Q: What does PBE give for K2MgSnO4 (No. 216)?
A: The CBM effective mass is 0.40 mₑ.